{"compound": "Tl4SiO4", "space_group": "I-4", "method": "HSE06 hybrid DFT", "calculated band gap [eV]": 2.97}